Calculated properties

crystal, space group, theory, average volume per atom [Å^3/atom]
CoThN2, P4/mmm, r2SCAN, 13
K2CoMnF6, P4/mmm, r2SCAN+U, 14